Calculated properties

RPA@r2SCAN gives WB2 in No. 166 an energy of formation of -0.3 eV per atom. HSE06 hybrid DFT predicts that YLuBiO2 in No. 67 (2/2 SL) (remark: doubtful: it includes the strain energy of another functional's geometry) has an energy of formation of -2.8 eV per atom. MS1 gives an ultrathin sheet of SiS2 (bilayer, parallel stacking, S above subsurface S) a theoretical band gap of 2.0 eV. r2SCAN meta-GGA predicts that V2Ru3Ir3 in No. 166 (1/1 SL) has a volume of 14 Å³ per atom.